First-principles data

With r2SCAN on HSE06 geometries, we obtain for vanadium (V, which isn't a vacancy) on Si's site in β-Si3N4 (P63/m) (charge -1, spin 1, about Cs symmetry, nucleus: N with 2 Si at 1.69 Å and 1 V at 1.94 Å, 1.94 Å from the atom with the most spin) (remark: the sign means little, as η is near 1) a ¹⁴N NQCC of -1.33 MHz.

With r2SCAN on HSE06 geometries, we obtain for a Ru$_{Ga}$ center in hexagonal GaN (charge -1, spin 2, about Cs symmetry, nucleus: N with 3 Ga at 1.90 Å and 1 Ru at 2.15 Å, 2.15 Å from the atom with the most spin, mean of 2 alike) (remark: the ground state is unsure) a ¹⁴N NQCC of -0.90 MHz and a spin density integrated over the atom's Voronoi cell of 0.175 electrons.

Calculations on O on N's site next to O on N's site in h-BN (P63/mmc) (at the measured lattice, charge +1, spin 1/2, about Cs symmetry, nucleus: N with 3 B at 1.45 Å, 3.9 Å from the atom with the most spin, mean of 2 alike) with r2SCAN on HSE06 geometries yield a ¹⁴N NQCC of -0.05 MHz and a spin density integrated over the atom's Voronoi cell of 0.002 electrons.

With r2SCAN on HSE06 geometries, we obtain for the N$_{O}$-N$_{O}$ associate in sinoite (Si$_2$N$_2$O) (charge -1, spin 1/2, about Cs symmetry, nucleus: N with 3 Si at 1.72 to 1.73 Å, 2.65 Å from the atom with the most spin, mean of 2 alike) (remark: this charge is never the stable one) a ¹⁴N NQCC of -1.78 MHz and a spin density integrated over the atom's Voronoi cell of 0.057 electrons.

With r2SCAN on HSE06 geometries, we obtain for an Ir$_{Al}$ center in w-AlN (charge -2, spin 1, about C3v symmetry, nucleus: N with 3 Al at 1.84 Å and 1 Ir at 2.03 Å, 2.03 Å from the atom with the most spin) a ¹⁴N NQCC of 1.49 MHz and a spin density integrated over the atom's Voronoi cell of 0.136 electrons.

With r2SCAN on HSE06 geometries, we obtain for the N$_{O}$-Ga$_{Zn}$ associate in wurtzite ZnO (charge +1, spin 1/2, about Cs symmetry, nucleus: N with 1 Ga at 1.89 Å and 3 Zn at 1.99 to 2.15 Å, part of the defect and with the most spin) a ¹⁴N NQCC of 4.40 MHz and a spin density integrated over the atom's Voronoi cell of 0.606 electrons.

Calculations on the N$_{i}$-S$_{C}$ associate in 4H-SiC (P6$_3$mc) (4H polytype, charge 0, spin 1/2, on the hexagonal site of C, about C1 symmetry, nucleus: N with 1 S at 1.59 Å and 2 Si at 1.71 to 1.73 Å, part of the defect, 3.07 Å from the atom with the most spin) with DD-PBE0 on HSE06 geometries (remark: this charge is never the stable one; the sign means little, as η is near 1) yield a ¹⁴N NQCC of 3.34 MHz.

Calculations on the N$_{O}$-Al$_{Ge}$ associate in α-quartz GeO$_2$ (P3$_1$21) (charge +1, spin 1/2, about C1 symmetry, nucleus: N with 1 O at 1.33 Å, 1 Ge at 1.92 Å and 1 Al at 1.94 Å, part of the defect and with the most spin) with r2SCAN on HSE06 geometries yield a ¹⁴N NQCC of 4.76 MHz and a spin density integrated over the atom's Voronoi cell of 0.662 electrons.

With r2SCAN on HSE06 geometries, we obtain for the N$_{O}$-Li$_{Mg}$ associate in rock-salt MgO (charge -1, spin 1/2, about C4v symmetry, nucleus: N with 5 Mg at 2.10 to 2.14 Å and 1 Li at 2.23 Å, part of the defect and with the most spin) a ¹⁴N NQCC of 6.90 MHz and a spin density integrated over the atom's Voronoi cell of 0.788 electrons.

With DD-PBE0 on HSE06 geometries, we obtain for the Si$_{Hf}$-N$_{O}$ associate in tetragonal HfSiO$_4$ (I4$_1$/amd) (charge -2, spin 1/2, about C1 symmetry, nucleus: N with 2 Si at 1.65 to 1.68 Å and 1 Hf at 2.15 Å, part of the defect, 1.68 Å from the atom with the most spin) (remark: the sign means little, as η is near 1) a ¹⁴N NQCC of -1.07 MHz.